Calculated properties

Compound	Symmetry	System	Method	Remark	Result
hafnium zirconium oxide (HfZrO4)	Pc	Sb_Hf defect, M_tot = 1 μ_B at q = -4, M_tot = 0 μ_B at q = -5	HSE06	one charge is never the lowest (negative U); the same atoms are lower as another defect; an unsure charge correction; such barriers missed their lab check, and real ones can be far lower	classical capture barrier from the configuration-coordinate curves (electron capture at charge -4) 0.04 eV; Marcus capture barrier (electron capture at charge -4) 0.04 eV
rutile TiO2	P42/mnm	Ru on Ti's site, net spin 1 μB at charge +3 and 2 μB at charge +2	HISS	the carrier changes its orbital on the way; depends on the cell's size; from an extrapolated curve; such barriers missed their lab check, and real ones can be far lower	classical capture barrier from the configuration-coordinate curves (electron capture at charge +3) 2.40 eV
3C-SiC	F-43m	Zn_Si defect, M_tot = 2 μ_B at q = 0, M_tot = 1 μ_B at q = -1	HSE06	the carrier changes its orbital on the way; from an extrapolated curve; such barriers missed their lab check, and real ones can be far lower	classical capture barrier from the configuration-coordinate curves (hole capture at charge -1) 0.26 eV
wurtzite GaN	P63mc	Ca_Ga-Be_Ga pair, M_tot = 0 μ_B at q = 0, M_tot = 1 μ_B at q = -1	r2SCAN	one vibration describes it poorly; such barriers missed their lab check, and real ones can be far lower	classical capture barrier from the configuration-coordinate curves (electron capture at charge 0) 0.14 eV
baddeleyite-type HfO2	-	V_O-C_O pair, on O bonded to 4 Hf at 2.20 Å on average and O bonded to 3 Hf at 2.08 Å on average, magnetization 1 μB per cell at charge +3 and 0 μB per cell at charge +2, not the lowest-energy form at charge +3	HSE06	it has rearranged away from the named sites; one charge is never the lowest (negative U); such barriers missed their lab check, and real ones can be far lower	classical capture barrier from the configuration-coordinate curves (electron capture at charge +3) 1.92 eV; Marcus capture barrier (electron capture at charge +3) 1.72 eV
CaF2	Fm-3m	interstitial H, net spin 0 μB at charge +1 and 1 μB at charge 0	HSE06	one charge is never the lowest (negative U); one vibration describes it poorly; such barriers missed their lab check, and real ones can be far lower	classical capture barrier from the configuration-coordinate curves (hole capture at charge 0) 0.04 eV
beta-Ga2O3	-	H_i-C_O pair, O site type: 3 × Ga at mean 1.91 Å, spin polarization 0 μB at q = +1 and 1 μB at q = 0, metastable minimum used for q = +1	DD-r2SCAN	a lower electronic state was found; one charge is never the lowest (negative U); one vibration describes it poorly; from an extrapolated curve; such barriers missed their lab check, and real ones can be far lower	classical capture barrier from the configuration-coordinate curves (electron capture at charge +1) 0.83 eV; Marcus capture barrier (electron capture at charge +1) 0.08 eV
beta-Si3N4	P63/m	Si_N-B_Si pair, N site type: 3 × Si at mean 1.73 Å, spin polarization 1 μB at q = +1 and 0 μB at q = 0	HSE06	the same atoms are lower as another defect; from an extrapolated curve; such barriers missed their lab check, and real ones can be far lower	classical capture barrier from the configuration-coordinate curves (electron capture at charge +1) 2.39 eV
cubic In2O3	-	Cd_In defect, In site type: 6 × O at mean 2.19 Å, spin polarization 2 μB at q = +1 and 1 μB at q = 0	DD-r2SCAN	the same atoms are lower as another defect; such barriers missed their lab check, and real ones can be far lower	classical capture barrier from the configuration-coordinate curves (electron capture at charge +1) 0.79 eV; Marcus capture barrier (electron capture at charge +1) 0.71 eV
alpha-Al2O3	-	V_O-Ga_Al pair, net spin moment: 0 μB for charge +2, 1 μB for charge +1, metastable defect configuration for charge +1	HSE06	one charge is never the lowest (negative U); such barriers missed their lab check, and real ones can be far lower	classical capture barrier from the configuration-coordinate curves (electron capture at charge +2) 1.84 eV; Marcus capture barrier (electron capture at charge +2) 1.61 eV; classical capture barrier from the configuration-coordinate curves (hole capture at charge +1) 0.72 eV; Marcus capture barrier (hole capture at charge +1) 0.63 eV
HfSiO4	I41/amd	Ge_Hf defect, M_tot = 1 μ_B at q = +1, M_tot = 0 μ_B at q = 0	r2SCAN	one charge would lose its carrier to a band; from an extrapolated curve; such barriers missed their lab check, and real ones can be far lower	classical capture barrier from the configuration-coordinate curves (hole capture at charge 0) 0.17 eV; Marcus capture barrier (hole capture at charge 0) 0.18 eV
zinc-blende ZnSe	F-43m	Se on Zn's site, net spin 1 μB at charge +1 and 0 μB at charge 0	DD-r2SCAN	from an extrapolated curve; such barriers missed their lab check, and real ones can be far lower	classical capture barrier from the configuration-coordinate curves (electron capture at charge +1) 0.77 eV